[PET-MAD-S 1.6 (machine-learned potential)] FrRb4H5 [Immm, No. 71], (100) surface, 8.5-Å-thick slab: surface energy per unit area = 0.2 J m-2
[LDA] CoCu4Al5 [C2/m, No. 12], (010) surface, 8.0-Å-thick slab (remark: doubtful: it includes the strain energy of another functional's geometry): surface energy per unit area = 1.8 J m-2
[PET-OMat-S (machine-learned potential)] SrY4Se5 [C2/m], (100) surface, 11.8 Å film: surface energy per unit area = 0.8 J m-2
[r2SCAN] CoOsF6 [R-3, No. 148], (11-20) surface, 10.4-Å-thick slab (remark: doubtful: the reference from which the result counts may be unsound): surface energy per unit area = 0.8 J m-2
[r2SCAN-L] TaCu2Al [P4mm, No. 99], (110) surface, 9.9-Å-thick slab (remark: doubtful: it includes the strain energy of another functional's geometry): surface energy per unit area = 1.9 J m-2
[HSE06] Ca2LaCu [P4mm, No. 99], (110) surface, 7.6-Å-thick slab (remark: doubtful: it includes the strain energy of another functional's geometry): surface energy per unit area = 0.6 J m-2
[BEEF-vdW] IrNiSn4 [P4/mmm], (101) surface, 3.6 Å film (remark: doubtful: it includes the strain energy of another functional's geometry): surface energy per unit area = 0.7 J m-2
[HSE03] CoAuAgSn2 [P3m1, No. 156], (11-20) surface, 8.7-Å-thick slab (remark: doubtful: it includes the strain energy of another functional's geometry): surface energy per unit area = 0.0 J m-2
[vdW-DF-cx] Al3PAs2 [P6_3mc, No. 186], (10-10) surface, 3.4-Å-thick slab (remark: doubtful: it includes the strain energy of another functional's geometry): surface energy per unit area = 0.8 J m-2
[HSE06] Ni3Fe [P4/mmm, No. 123], (110) surface, 7.0-Å-thick slab (remark: doubtful: it includes the strain energy of another functional's geometry): surface energy per unit area = 1.7 J m-2
[LDA] HgSbTeI [Cm, No. 8], (010) surface, 10.6-Å-thick slab (remark: doubtful: it includes the strain energy of another functional's geometry): surface energy per unit area = 0.4 J m-2
[PBEsol+D3(BJ)] In2GaN3 [P-3m1, No. 164], (11-20) surface, 9.6-Å-thick slab (remark: doubtful: it includes the strain energy of another functional's geometry): surface energy per unit area = 2.5 J m-2